We ran DFT-PBEsol on the (10-10) surface plane of Au2CuSn3 in #164 (11.1 Å thin film) and found that its density of states within about 0.2 eV of the Fermi level is 0.470 states/eV per atom.
We ran DFT-PBEsol on WTaSTe3 in #6 and found that its density is 9.073 g/cm³, its mean distance to the nearest neighbour is 2.645 Å, its lattice constant a is 6.211 Å, its lattice constant b is 3.341 Å, its β of the conventional cell is 92.03 ° and its mean distance from S to its 3 nearest neighbours is 2.498 Å.